Task: estimate the r2SCAN result for the neutral aluminum self-interstitial (Al_i) in YSc2AlC in No. 123 (30-atom cell, from the pure elements).
Answer: defect formation enthalpy ΔHf 1.3 eV

Task: estimate the PBEsol result for the neutral ruthenium vacancy (VRu) in SrRuFeGe2 in No. 119 (25-atom cell, from the pure elements).
Answer: defect formation enthalpy ΔHf 0.8 eV

Q: What does HSE06 give for a neutral Ir vacancy in ZrIr2Zn in Fm-3m (32-atom cell, from the pure elements) (remark: doubtful: it includes the strain energy of another functional's geometry)?
A: The defect formation enthalpy ΔHf is 2.0 eV.

Task: estimate the LDA result for a neutral selenium-on-silver antisite defect (SeAg) in SrYAgSe3 in No. 12 (36-atom cell, from the pure elements) (remark: doubtful: it includes the strain energy of another functional's geometry).
Answer: defect formation enthalpy ΔHf 0.8 eV

Task: estimate the PBEsol result for a neutral interstitial hydrogen atom (H_i) in Ti6BP2 in No. 189 (27-atom cell, from the pure elements).
Answer: defect formation enthalpy ΔHf -0.3 eV

Task: estimate the r2SCAN result for a neutral gold-on-aluminum antisite defect (AuAl) in Pd4Au3Al in No. 139 (32-atom cell, from the pure elements).
Answer: defect formation enthalpy ΔHf 2.2 eV

Task: estimate the PBEsol result for the neutral strontium vacancy (VSr) in CsSrN9 in No. 15 (44-atom cell, from the pure elements).
Answer: defect formation enthalpy ΔHf 8.5 eV

Q: What does N12 give for the neutral phosphorus vacancy (VP) (next to 4 La and 2 Y) in LaYP2 in No. 123 (32-atom cell, from the pure elements) (remark: doubtful: it includes the strain energy of another functional's geometry)?
A: The defect formation enthalpy ΔHf is 2.7 eV.